First-principles data

| crystal | symmetry | system | method | remark | result |
|---|---|---|---|---|---|
| (10-10) delta-Pd2Al3 surface | P-3m1 | 18.2 Å film | LDA | - | calculated E_g 0.00 eV |
| Ca3Pt6PdB2 | C2/m | - | r2SCAN+SOC | - | density of states within about 0.4 eV of the Fermi energy 0.258 states/eV per atom |
| MgAg6Bi | P-6m2 | In_Mg defect, 1 in 6 | PBEsol | - | density of states within about 0.4 eV of the Fermi energy 0.318 states/eV per atom |
| TiWMo2Si8 | P4/mmm | Fe_Mo defect, 1 in 8 | PET-OMat-S (machine-learned potential) | - | substitution energy E_sub 1.12 eV |
| Ru2CoNi2Al5 | P4/mmm | Fe substituting for Ru, 1 in 8 | r2SCAN+rVV10 | doubtful: it includes the strain energy of another functional's geometry | substitution energy E_sub 1.10 eV |
| Sr6RhSb2 | P-62m | (10-10) surface, 7.5 Å film | r2SCAN+SOC | - | calculated E_g 0.00 eV |
| (10-10) YScIr surface | P-62m | 12.2 Å film | r2SCAN | - | surface formation energy 1.18 J/m^2 |
| AlGa3P2Sb2 | Pm | - | SCAN | doubtful: it includes the strain energy of another functional's geometry | formation energy referenced to the Pmn21 phases of Ga2PSb and Al2PSb -16.68 meV per atom |